crystal & space group & system & theory & formation enthalpy [eV] \\
\hline
S$_3$Sb$_4$Te$_3$ & Cm & neutral sulfur antisite on the tellurium site (site 2 of 3), 30-site supercell, all Δμ = 0 relative to the elemental phases & PBE+D3(BJ) & -0.23 \\